At the HSE level, H interstitial near the HfSiO$_{4}$–Si(001) interface (0.1 Å into the amorphous HfSiO4 from interface 2, the lower (001) face of Si against HfSiO4, bonded to 2 Si at charge +1, bonded to 1 Si at charge -1) (remark: one site in one model; this method missed its lab check) shows a +1/-1 CTL with respect to the VBM of Si of 0.74 eV, an E$_{c}$ − E(+1/-1), Si of 0.39 eV, a +1/-1 trap level above the valence band edge of amorphous HfSiO$_{4}$ of 4.07 eV and an E$_{C}$ − E$_{t}$ (+1/-1, a-HfSiO$_{4}$) of 1.83 eV.
At the TASK level, a near-interface Si vacancy in SiO$_{2}$/Si(111) (site bonded to 1 O + 3 Si, 0.7 Å into Si from interface 2) (remark: one site in one model; not converged with the cell's size; the same calculation in HSE06 missed its lab check) shows a 0/-1 CTL with respect to the VBM of Si of 0.73 eV.